BiSrLi in P4/nmm, (100) slab, d_slab = 12.0 Å | PBEsol+D3 | electron affinity: 3.20 eV
MoO2Cl2, N substituting for O (site 2 of 2) in a sheet, 1 in 8 | DFT-PBEsol | electron affinity: 7.45 eV
AlGaIn2Se6 in C2/c, (001) slab, d_slab = 7.9 Å | hybrid DFT (HSE06) | electron affinity: 4.08 eV
diindium pentatelluride in C2/m, atomically thin sheet, 1-layer | DFT (LDA) | electron affinity: 4.09 eV